Simulation summary

Calculations on Ni2AuIn2 in P3m1 with r²SCAN yield a product of resistivity and electron mean free path along the c direction of 17.36 10⁻¹⁶ Ω m².